Simulation summary

With ωB97M-V/SMD//B3LYP-D4, we obtain for Hf–O rupture in Hf(OH)3–OY(OH)2(H2O) by HF2⁻ in aqueous medium (cluster model, doped or mixed HfO2) (3 extra explicit H2O, [etchant] = 1 M, incoming ligand coordinates to the metal first) (remark: this method missed its lab check; the metal has fewer neighbors than in many solids, so may react far more easily than its film; the metal may hold too few waters; ωB97M-V's barriers on metals are below measured ones; forms with a further bridge, which can be much lower, were left out) a Gibbs free energy of activation ΔG‡ at 25 °C for the greatest climb from the reactants or any previously reached minimum of 70.0 kJ mol⁻¹ and a log₁₀(k_TST/s⁻¹) per bond (25 °C, [etchant] = 1 M) of 0.5. With r²SCAN+rVV10//rev-vdW-DF2, we obtain for SiH3CH3* → CH3* + SiH3* on C54-TiSi2(111) (Si-terminated) with 17.6 Ti/nm² preadsorbed (slab cell with a surface area of 1.36 nm²) (remark: not checked against measurements; the program warned about an electronic state; an adsorbed state may be short-lived; it may split as it lands) a surface reaction energy ΔE, each adsorbate in its own cell of -0.43 eV. With HISS, we obtain for an As dangling bond (backed by two Ga) with added OH near the interface of Al2O3 on As-terminated GaAs(001) (0.7 Å beneath the top (001) surface of GaAs, As-terminated, in contact with Al2O3, interface 1) (remark: one site in one model; the site was built around H, so may be tight; a lower structure may be missing; the passivant doesn't stay bonded at the defect; the defect moves or rebonds away from this site; not checked against measurements) a passivation energy relative to molecular O2 and H2, EF at GaAs mid-gap, negative when exothermic of -3.80 eV and a passivation energy E_pass (H2O in, 1/2 H2 out, negative = exothermic) at midgap Fermi level of GaAs of -1.04 eV. With r²SCAN on HSE06 geometries, we obtain for In on Hf's site next to In on Hf's site in monoclinic HfO2 (P21/c) (charge -1, spin 1/2, about C1 symmetry, nucleus: In with 7 O at 2.11 to 2.31 Å, part of the defect, 2.19 Å from the atom with the most spin, mean of 2 alike) (remark: this charge is never the stable one) an indium-115 quadrupole coupling constant eQV_zz/h of 93.5 MHz and a Voronoi spin population of the atom of -0.004 electrons. With G0W0@ωB97X-D3(BJ)//ωB97X-D3(BJ), we obtain for gaseous Sn(NEtMe) (name: (ethylmethylamido)tin) (remark: not checked against measurements) an EB of occupied level 7 (numbered from the HOMO, degenerate levels grouped) of 13.2 eV, an EB of occupied level 8 (numbered from the HOMO, degenerate levels grouped) of 13.9 eV, an EB of occupied level 9 (numbered from the HOMO, degenerate levels grouped) of 14.4 eV, an EB of occupied level 10 (numbered from the HOMO, degenerate levels grouped) of 14.7 eV, an EB of occupied level 11 (numbered from the HOMO, degenerate levels grouped) of 15.6 eV and an EB of occupied level 12 (numbered from the HOMO, degenerate levels grouped) of 16.4 eV. With HSE06-D3(BJ)//r²SCAN+rVV10, we obtain for the etch step (*O)Si(OH)3 + H2O(g) + H2O(g) → *OH + H2O(g) + Si(OH)4(g) (H2O breaking the last Si-O back bond, with a second H2O as the proton's relay; once the site has reacted with 2 H2O) on amorphous Si2N2O with 1.7 × 10¹⁴ NH2/cm², 3.4 × 10¹⁴ OH/cm² and 3.4 × 10¹⁴ NH/cm² (surface Si with pre-reaction bonds to O of 1.62, 1.62, 1.63 and 1.63 Å, of which the 1.62 Å one breaks, lateral cell area 1.18 nm²) (remark: not checked against measurements; one patch of a glass that a learned potential made; one site of one small amorphous model; the surface is metastable, as it has a lower form) a total adsorption energy of the two co-adsorbed reactants (negative for exothermic adsorption) of -1.14 eV. With r²SCAN+rVV10, we obtain for one Br atom on free-standing graphene with a 21.8° tilt boundary of pentagons and heptagons (at the transition state for passing through) (remark: bonds of the sheet break open) a total magnetic moment of 0.00 μ_B. With RPBE//rev-vdW-DF2, we obtain for the reaction Co(iPr-amd)2(g) + 2 Al(CH3)3(g) → Co(s) + 2 Al(iPr-amd)(CH3)2(g) + 1/2 CH3CH2CH3(g) + 1/2 CH4(g) (iPr-amd: N,N'-diisopropylacetamidinate) (remark: this method missed its lab check, putting depositions too far uphill) a ZPE-uncorrected reaction energy (electronic energies only) of -4.64 eV, a Gibbs reaction energy at 200 °C, all gases at 1 bar each of -4.26 eV, a Gibbs reaction energy at 300 °C, all gases at 1 bar each of -4.21 eV and a Gibbs reaction energy at 400 °C, all gases at 1 bar each of -4.15 eV.